DFT results

* one hafnium atom replacing titanium at a lattice site 1.3 Å below the terminating aluminum layer of the gamma-phase TiAl (110) surface, indices of the four-atom cell: r2SCAN+rVV10 on rescaled rev-vdW-DF2 geometries (remark: the same calculation in rev-vdW-DF2 missed its lab check on pure metals; the slab may have a lower magnetic state) formation energy of substitutional Hf on the Ti site (referenced to the elemental solids) 0.15 eV, segregation energy relative to the equivalent site 4.2 Å below the surface (negative if this site is favored) -0.10 eV
* W_Pt in PtSi(011) (Si-terminated, site depth 4.0 Å), axes b < a < c: rev-vdW-DF2 (remark: this method missed its lab check on pure metals) formation energy of substitutional W on the Pt site (referenced to the elemental solids) 1.48 eV
* B in place of one Rh atom in the top plane of the Rh(100) surface, B relaxes off the site: BEEF-vdW on rescaled rev-vdW-DF2 geometries (remark: the same calculation in rev-vdW-DF2 missed its lab check on pure metals) substitution energy of B for Rh (B referenced to gas-phase BH₃ minus 3/2 H₂, Rh to solid Rh) -0.95 eV, segregation energy relative to the equivalent site 3.7 Å below the surface (negative if this site is favored) -1.28 eV
* Sn_Al in Al₃Ti(110) (Al termination, depth 5.4 Å): BEEF-vdW on rescaled rev-vdW-DF2 geometries (remark: the same calculation in rev-vdW-DF2 missed its lab check on pure metals) substitutional defect formation energy with chemical potentials from solid α-Sn and solid Al 0.57 eV
* substitutional Ag on one Si site 2.5 Å below the Si-terminated (112) surface of tetragonal WSi₂: rev-vdW-DF2 (remark: this method missed its lab check on pure metals) formation energy of substitutional Ag on the Si site (referenced to the elemental solids) 2.75 eV, segregation energy relative to the equivalent site 4.4 Å below the surface (negative if this site is favored) -0.11 eV
* Cl in place of one Ru atom in the top plane of the Ru(0001) surface, Cl relaxes off the site: r2SCAN+rVV10 on rescaled rev-vdW-DF2 geometries (remark: the same calculation in rev-vdW-DF2 missed its lab check on pure metals) Cl_Ru defect formation energy with chemical potentials fixed by gas-phase HCl minus ½ H₂ for Cl and the elemental solid for Ru -0.31 eV, segregation energy relative to the equivalent site 4.2 Å below the surface (negative if this site is favored) -4.84 eV
* substitutional Cu at a top-layer Ru site of Al/Ru-terminated RuAl(110): r2SCAN+rVV10 on rescaled rev-vdW-DF2 geometries (remark: the same calculation in rev-vdW-DF2 missed its lab check on pure metals; the slab may have a lower magnetic state) formation energy of substitutional Cu on the Ru site (referenced to the elemental solids) -0.37 eV, segregation energy relative to the equivalent site 4.2 Å below the surface (negative if this site is favored) -0.68 eV
* substitutional Hf on one Si site 4.4 Å below the Si-terminated (112) surface of tetragonal MoSi₂: RPBE on rescaled rev-vdW-DF2 geometries (remark: the same calculation in rev-vdW-DF2 missed its lab check on pure metals) formation energy of substitutional Hf on the Si site (referenced to the elemental solids) 1.16 eV
* Nb substituting for one Si atom at a depth of 3.1 Å in Si-terminated C54 TiSi₂(111), axes a < b < c: r2SCAN+rVV10 on rescaled rev-vdW-DF2 geometries (remark: the same calculation in rev-vdW-DF2 missed its lab check on pure metals; the clean surface is partly reconstructed) formation energy of substitutional Nb on the Si site (referenced to the elemental solids) 0.82 eV, segregation energy relative to the equivalent site 4.4 Å below the surface (negative if this site is favored) -0.62 eV
* substitutional Al at the Ni site 4.0 Å below the Ni/Si-terminated NiSi(111) surface, axes b < a < c: rev-vdW-DF2 (remark: this method missed its lab check on pure metals) ΔE for host + Al(s) → host with Al replacing one Ni + Ni(s, ferromagnetic) 1.89 eV
* S in place of one Ni atom 0.2 Å below the Al/Ni-terminated NiAl(110) surface, S relaxes off the site: rev-vdW-DF2 (remark: this method missed its lab check on pure metals) substitution energy with S referenced to gas-phase H₂S minus H₂ and Ni to ferromagnetic bulk Ni -0.80 eV, segregation energy relative to the equivalent site 4.2 Å below the surface (negative if this site is favored) -3.12 eV
* Mo_Ta in TaSi₂(101̄2) (Si-terminated, site depth 1.2 Å): rev-vdW-DF2 (remark: this method missed its lab check on pure metals) formation energy of substitutional Mo on the Ta site (referenced to the elemental solids) 0.13 eV, segregation energy relative to the equivalent site 4.2 Å below the surface (negative if this site is favored) -0.05 eV
* Ir on Ti's site in amorphous Ti38B25N37, mean over sites: r2SCAN (remark: not checked against measurements; a learned potential made the glass) substitutional energy with respect to bulk iridium and bulk titanium 3.11 eV
* Pt in place of one Mo atom 3.0 Å below the Mo(100) surface: r2SCAN+rVV10 on rescaled rev-vdW-DF2 geometries (remark: the same calculation in rev-vdW-DF2 missed its lab check on pure metals) formation energy of substitutional Pt on the Mo site (referenced to the elemental solids) 0.45 eV, segregation energy relative to the equivalent site 4.6 Å below the surface (negative if this site is favored) 0.29 eV
* F-substituted CoSi₂(110) (one Co replaced in the terminating Co/Si plane), F relaxes off the site: BEEF-vdW on rescaled rev-vdW-DF2 geometries (remark: the same calculation in rev-vdW-DF2 missed its lab check on pure metals) E_sub (F from HF(g) − ½ H₂(g), Co to FM bulk Co) -0.05 eV, segregation energy relative to the equivalent site 3.8 Å below the surface (negative if this site is favored) -2.57 eV
* substitutional Ti at the Al site 2.1 Å below the Al/Co-terminated CoAl(110) surface: RPBE on rescaled rev-vdW-DF2 geometries (remark: the same calculation in rev-vdW-DF2 missed its lab check on pure metals) formation energy of substitutional Ti on the Al site (referenced to the elemental solids) -0.21 eV, segregation energy relative to the equivalent site 4.1 Å below the surface (negative if this site is favored) -0.20 eV
* B_Ni substitutional defect in the first atomic layer of the Ni-terminated δ-Ni₂Si(100) surface, axes b < a < c: RPBE on rescaled rev-vdW-DF2 geometries (remark: the same calculation in rev-vdW-DF2 missed its lab check on pure metals; the clean slab may be magnetic) reaction energy for substituting B for Ni, consuming BH₃(g) and releasing 3/2 H₂(g) and ferromagnetic Ni(s) 0.07 eV
* Zn on Ta's site in amorphous Ta2N, mean over sites: PBEsol on r2SCAN geometries (remark: not checked against measurements; a learned potential made the glass) substitutional energy with respect to bulk zinc and bulk tantalum 1.68 eV
* Ag_Si in NiSi₂(111) (Si termination, depth 4.6 Å): rev-vdW-DF2 (remark: this method missed its lab check on pure metals) formation energy of substitutional Ag on the Si site (referenced to the elemental solids) 0.53 eV
* Hf substituting for one Cu atom at a depth of 1.0 Å in Al-terminated θ-CuAl₂(001): RPBE on rescaled rev-vdW-DF2 geometries (remark: the same calculation in rev-vdW-DF2 missed its lab check on pure metals; a whole plane shifted sideways, so it may depend on the slab's size) formation energy of substitutional Hf on the Cu site (referenced to the elemental solids) 0.69 eV
* Ti in place of one W atom in the top plane of the W(100) surface: r2SCAN+rVV10 on rescaled rev-vdW-DF2 geometries (remark: the same calculation in rev-vdW-DF2 missed its lab check on pure metals) formation energy of substitutional Ti on the W site (referenced to the elemental solids) -1.42 eV, segregation energy relative to the equivalent site 4.6 Å below the surface (negative if this site is favored) -0.98 eV
* substitutional P at the Si site 5.1 Å below the Si/Ti-terminated Ti₅Si₃(0001) surface: BEEF-vdW on rescaled rev-vdW-DF2 geometries (remark: the same calculation in rev-vdW-DF2 missed its lab check on pure metals) substitution energy of P for Si (P referenced to gas-phase PH₃ minus 3/2 H₂, Si to solid Si) -1.12 eV
* W substituting for one Pd atom at a depth of 3.9 Å in Pd(100): BEEF-vdW on rescaled rev-vdW-DF2 geometries (remark: the same calculation in rev-vdW-DF2 missed its lab check on pure metals) formation energy of substitutional W on the Pd site (referenced to the elemental solids) -1.21 eV
* Ti in place of one Si atom in the top plane of the Si-terminated MnP-type RhSi(011) surface, axes b < a < c: rev-vdW-DF2 (remark: this method missed its lab check on pure metals) formation energy of substitutional Ti on the Si site (referenced to the elemental solids) 0.69 eV, segregation energy relative to the equivalent site 4.2 Å below the surface (negative if this site is favored) -0.37 eV